First-principles data

compound; symmetry; case; theory; remark; result
HgMgSe2; P1; zinc incorporated on the mercury sublattice (site 1 of 2), 1 in 8; PBEsol; -; substitution energy -0.9 eV
NbMo2TiC4; P-1; neutral niobium-on-molybdenum antisite, 32-atom cell; r2SCAN; -; "mean outward shift of the defect site's first shell of neighbours 0.010 Å; largest shift of a host atom 0.057 Å"
MoW7; R-3m; neutral tungsten vacancy defect (site 1 of 3), 32-atom cell; r2SCAN; -; "mean outward shift of the defect site's first shell of neighbours -0.025 Å; largest shift of a host atom 0.027 Å"
pyrochlore Nb2Ca2O7; -; potassium incorporated on the niobium sublattice, 1 in 8; r2SCAN+D3(BJ); doubtful: it includes the strain energy of another functional's geometry; substitution energy 12.8 eV
Ge2Si; P-3m1; (10-10) surface plane, 3.4 Å film, hydrogen-capped; r2SCAN; -; calculated smallest direct gap 2.651 eV
NbSn2; I4/mmm; (001) surface, 9.3 Å film; r2SCAN; -; density of states within about 0.2 eV of the Fermi level 0.557 states/eV per atom
MoTa2Zr2C5; Imm2; germanium incorporated on the carbon sublattice (site 2 of 5), 1 in 15; r2SCAN; -; density of states within about 0.4 eV of the Fermi level 0.288 states/eV per atom
SrAg4In8; C2/m; neutral H interstitial, 26-atom cell, from the pure elements; r2SCAN+SOC; doubtful: it includes the strain energy of another functional's geometry; formation energy 0.8 eV